Compound, Space group, Case, Method, Calculated band gap [eV]
CdZnS2, Pm, +0.75% biaxial strain in the (001) plane, HSE06@PBE, 2.4